We ran HSE06 hybrid DFT on interstitial hydrogen in amorphous indium zinc oxide (In:Zn = 1:5) (mean value over the sites) (remark: a learned potential made the glass; not checked against measurements; in r2SCAN it would probably ionise first at some sites; a larger cell would probably lower r2SCAN's barrier at some sites) and found that its smallest activation energy for an elementary H jump between metal cations, charge state -1 is 0.98 eV.
When the reaction Ru(Cp)* → Ru(cyclo[CCHCHCHCH])* + H* on Ru(0001) precovered with 3.9 O per nm² (periodic surface cell of 1.02 square nanometres) is calculated with harmonic transition-state theory on optB88-vdW//rev-vdW-DF2 (remark: the same calculation in rev-vdW-DF2 missed its lab check on clean surfaces' barriers), the base-10 logarithm of the forward reaction rate constant in s⁻¹ at 200 °C is 1.9, the base-10 logarithm of the forward reaction rate constant in s⁻¹ at 300 °C is 3.6, the base-10 logarithm of the forward reaction rate constant in s⁻¹ at 400 °C is 4.9 and the log10 of the site-normalized backward rate constant in s⁻¹ at unit coverages, 300 °C is 10.0.
We ran PBE0-D3(BJ)//ωB97X-D3(BJ) on the removal of one fluorine atom from an isolated MoOF₃ molecule to leave MoOF₂ (remark: not checked against measurements) and found that its 0 K bond dissociation energy is 4.56 eV.
We ran transition-state theory on r²SCAN+rVV10 on the reaction Br* + H* → HBr(g) (recombinative desorption) at two neighbouring rebonded atoms at a step's foot (Si-Br and Si-H) on otherwise Cl-terminated Si(001)-(2×1) with rebonded SB steps (4.73 nm² simulation cell) (remark: this method missed its lab check on barriers; the products lie above the transition state; the saddle may be that of another motion) and found that its log₁₀ of the first-order rate constant for barrier crossing at 400 °C, in s⁻¹ is -7.8, its log₁₀ of the first-order rate constant for barrier crossing at 600 °C, in s⁻¹ is -2.8, its log₁₀ of the first-order rate constant for barrier crossing at 800 °C, in s⁻¹ is 0.4 and its log₁₀ of the first-order rate constant for barrier crossing at 1000 °C, in s⁻¹ is 2.6.
When B in place of one Ti atom 2.2 Å below the TiN(100) surface (boron relaxes away from the ideal site) is calculated with r²SCAN+rVV10 on rescaled rev-vdW-DF2 geometries (remark: the same calculation in rev-vdW-DF2 missed its lab check on pure metals; run without spin, though it may be magnetic), the E_form(B_Ti) with respect to BH₃(g) − 3/2 H₂(g) and solid Ti is 3.43 eV.
We ran LAK + a wind-force scattering model on the jump of one host Al atom into a neighboring Al vacancy in Al3V (space group I4/mmm) (2.65 Å jump with fractional vector -0.5, 0.5, 0, from the 4d Al site to an equivalent one, D022 structure) (remark: the same calculation in r2SCAN missed its lab check; the scattering model may not suit this case; may be far off, as the crystal has few carriers; its sign is often wrong in transition metals) and found that its wind effective charge–resistivity product K for current along the hop direction (negative if the atom is pushed with the electrons) is -178 micro-ohm cm.
We ran DFT (PBEsol) on tetragonal PdLaSb₂ (space group P4/nmm) (r2SCAN-relaxed structure) (remark: without dispersion, so weakly bound layers or chains may lie too far apart) and found that its Sharvin conductance per unit area through the (001) plane is 0.234 ×10¹⁵ S/m², its Sharvin conductance per unit area through the (100) plane is 0.517 ×10¹⁵ S/m², its Sharvin conductance per unit area through the (110) plane is 0.503 ×10¹⁵ S/m², its Sharvin conductance per unit area through the (101) plane is 0.484 ×10¹⁵ S/m² and its Sharvin conductance per unit area through the (111) plane is 0.484 ×10¹⁵ S/m².
When a surface Ir atom (bonded to 9 Ir, and to Br of the adsorbate; 1.2 Å below the adsorbate-free surface's top heavy atom) beside intact adsorbed Br2 on Ir(111), with a quarter layer of O in fcc hollows (2×2) (coverage 0.98 per nm²) is calculated with PBEsol ΔSCF on r²SCAN+rVV10 geometries (remark: at best metastable, as a reacted form is lower), the iridium 4f7/2 electron binding energy below the Fermi level after calibration against a single experimental peak is 60.49 eV and the Ir 4f7/2 relative binding energy (substrate line set to zero) is -0.31 eV.
We ran B3LYP-D4/C-PCM on the aqueous cleavage of the Al-N bond of Al(OH)2(H2O)-NHAl(OH)2(H2O) (a cluster model of AlN) by HO2⁻ (keeping its O-O bond) (3 further explicit waters, etchant at 1 mol/L, a path on which the metal first binds the new group) (remark: this method missed its lab check; the metal has fewer neighbors than in many solids, so may react far more easily than its film; the metal may hold too few waters; ωB97M-V's barriers on metals are below measured ones; forms with a further bridge, which can be much lower, were left out) and found that its Gibbs free energy increase at 25 °C between the two points that define the ωB97M-V barrier is 69.2 kJ/mol.
We ran rev-vdW-DF2 on CpH adsorbed on Al-terminated Al3Ta(110) (remark: this method missed its lab check on binding energies) and found that its free energy of adsorption with harmonic vibrational contributions at 200 °C and 10 Pa is 0.40 eV, its free energy of adsorption with harmonic vibrational contributions at 300 °C and 10 Pa is 0.66 eV and its free energy of adsorption with harmonic vibrational contributions at 400 °C and 10 Pa is 0.93 eV.
We ran r2SCAN meta-GGA on an In atom (bonded to 6 O; 3.36 Å from the defect) at an O vacancy holding two H (charge +2; as one H on metal and a hydroxyl; the missing O was bonded to 2 In and 1 Ga; nearest metals Ga at 1.9 Å, In at 2.0 Å, In at 2.3 Å, Ga at 3.3 Å and Zn at 3.6 Å) in amorphous phase of InGaZnO₄ (3 K/ps quench) (remark: such values missed their lab check, which had only other elements; a learned potential made the glass) and found that its indium-115 quadrupolar coupling C_Q is -330 MHz and its EFG tensor asymmetry is 0.80.
When the Pd adatom on Pd₂Si(101̄0) (Fe₂P prototype, Pd/Si termination) (unreconstructed surface, lowest-energy termination) is calculated with DFT (PBEsol) (remark: the same calculation in r2SCAN missed its lab check on pure metals' adatoms; a lower path may exist; the crystal distorts easily, so it may depend on the cell), the migration barrier perpendicular to [001] is 1.81 eV and the Q_⊥ (E_f + E_m) for diffusion perpendicular to [001], stoichiometric crystal at 300 °C is 2.11 eV.
We ran r2SCAN meta-GGA on a Zn atom (bonded to 5 O; 3.66 Å from the defect) at interstitial H (charge -1; as H on metal; nearest metals Zn at 1.6 Å, Zn at 1.7 Å, Zn at 2.2 Å, Zn at 2.8 Å and Zn at 3.2 Å) in amorphous Ga-Zn oxide (Ga:Zn = 1:5) (remark: such values missed their lab check; a learned potential made the glass; usually not the lowest form at this charge; includes a lasting rearrangement of the glass) and found that its C_Q(⁶⁷Zn) is -18.5 MHz and its EFG tensor asymmetry is 0.81.
We ran DFT (PBEsol) on Zn at the coincidence interface of Ru(0001) with Si-terminated 3C-SiC(111) (one solute atom per 0.76 nm², matched at 4:3 surface cells, rotated by 30°, SiC strained by 1.4% and 1.4%) (remark: not checked against measurements; an idealized interface, with no sites tried inside the SiC) and found that its lowest segregation energy, referenced to a substitutional site in bulk Ru (negative values favour segregation) is -0.68 eV.
We ran r²SCAN+rVV10 on one Ne atom in a-Si₄O₅N₂ (closest guest–host pair Ne···O at 2.34 Å, in one cell's bottleneck, bounded by a ring of 7 Si, 3 N and 4 O and centred 2.17 Å from the nearest atom of the glass without the guest) (remark: a learned potential made the glass; the top is approximate, as no saddle converged) and found that its jump distance is 3.7 Å, its maximum host-atom displacement between the endpoints of the migration step is 0.4 Å, its single-hop migration barrier from the shallower site (coarser settings) is 0.03 eV and its single-hop migration barrier from the deeper site (coarser settings) is 0.81 eV.
We ran r2SCAN meta-GGA on an O atom (bonded to 1 In, 1 Ga and 1 Zn; to 2 In, 1 Ga and 1 Zn without the defect; 3.75 Å from the defect) at an O vacancy (charge 0; the missing O was bonded to 1 In and 2 Ga; nearest metals In at 1.6 Å, Ga at 1.7 Å, Ga at 2.9 Å, In at 3.1 Å and Zn at 3.4 Å) in non-crystalline In–Ga–Zn oxide with [In]:[Ga]:[Zn] = 1:2:1 (remark: such values missed their lab check; a learned potential made the glass; includes a lasting rearrangement of the glass; the sign means little, as η is near 1) and found that its ¹⁷O C_Q is 2.50 MHz and its EFG tensor asymmetry is 0.92.
We ran LDA on PBEsol geometries on randomly placed Mo vacancies in tetragonal molybdenum disilicide (space group I4/mmm) (defect-to-lattice-site ratio 12.2:100, corresponding to 37% of the molybdenum positions) (remark: many defects may have changed form on relaxing) and found that its density of states at the Fermi level is 0.24 states/(eV atom).
When the reaction O-Hf(C5H5)(NMe2)2* + H → O-Hf(C5H5)(NMe2)* + HNMe2 (ligand's removal by a hydrogen atom; following O-H* + HfCp(NMe2)3 → O-Hf(C5H5)(NMe2)2* + HNMe2; the grafted Hf is bonded to one O of the surface) on low-cristobalite SiO₂(101) with 4.9 single silanol groups per square nanometre (1.63 nm² simulation cell) is calculated with ωB97M-V//r²SCAN+rVV10 (remark: not checked against measurements; the surface has already gained unpaired spins), the reactant adsorption energy (negative if bound) is -0.38 eV.
We ran HSE06 hybrid DFT on a substitutional Cr impurity at the Ga site in ZB gallium arsenide (net spin moment: 2 μB for charge +1, 3 μB for charge 0) (remark: may be a broken-symmetry spin state; such values missed their lab check) and found that its full width at half maximum of the emission band at 0 K for electron capture at charge +1 is 0.11 eV.
We ran LAK on r²SCAN geometries on an O atom (bonded to 2 In and 2 Zn; 2.92 Å from the defect) at interstitial H (charge -1; as H on metal; nearest metals In at 1.9 Å, In at 2.0 Å, In at 2.2 Å, Zn at 2.9 Å and In at 3.5 Å) in amorphous In-Ga-Zn oxide (In:Ga:Zn = 5:1:6) (remark: such values missed their lab check; a learned potential made the glass; usually not the lowest form at this charge; includes a lasting rearrangement of the glass) and found that its ¹⁷O C_Q is -1.13 MHz.
We ran harmonic transition-state theory on RPBE//rev-vdW-DF2 on the surface reaction Rh(cyclo[CCHCHCHCH])(C₂H₄)₂(ads) → Rh(C₂H₄)₂(ads) + cyclo[CCHCHCHCH](ads) on RhAl(110) with Al/Rh termination and found that its base-10 logarithm of the forward reaction rate constant in s⁻¹ at 200 °C is 10.7, its base-10 logarithm of the forward reaction rate constant in s⁻¹ at 300 °C is 11.2, its base-10 logarithm of the forward reaction rate constant in s⁻¹ at 400 °C is 11.5 and its log10 of the site-normalized backward rate constant in s⁻¹ at unit coverages, 300 °C is 8.0.
When the band of the antisymmetric deformation of CH3 bonded to Al and Si (mixed with the antisymmetric deformation of CH3 bonded to Si; 2 modes per cell) at the reacting site after the step SiMe3(NMe2) → SiMe3* + NMe2* on bare AlN(10-10) (slab model with a cell area of 0.9 nm²) is calculated with rev-vdW-DF2 (remark: the product may have lower forms), the ω_harm (intensity-weighted mean) is 1418 cm⁻¹.
When an α-In2Se3-type monolayer of Ga2Se3 (at +2% biaxial strain, relaxed from a polar start, fourfold metal below and sixfold above) is calculated with HSE06 on r²SCAN+rVV10 geometries (remark: not checked against measurements; another form is lower than the polar one), the calculated E_gap is 1.7 eV.
We ran r²SCAN+rVV10 on a short-circuited Cr(111)/wurtzite Al₀.₇₅Sc₀.₂₅N(0001)/Cr(111) capacitor (8 cation planes thick, ordered alloy with zigzag chains of the rarer cation, bcc Cr strained to fit the film, abrupt single-domain model, planes counted from the interface that the polarization points away from) (remark: not checked against measurements; the electrode is strained by up to 7.1%; an electrode reconstructed) and found that its out-of-plane polar shift between the cation and anion sublattices at cation layer 1 is 0.51 Å, its out-of-plane polar shift between the cation and anion sublattices at cation layer 2 is 0.54 Å, its out-of-plane polar shift between the cation and anion sublattices at cation layer 3 is 0.55 Å, its out-of-plane polar shift between the cation and anion sublattices at cation layer 4 is 0.55 Å, its out-of-plane polar shift between the cation and anion sublattices at cation layer 5 is 0.54 Å and its out-of-plane polar shift between the cation and anion sublattices at cation layer 6 is 0.54 Å.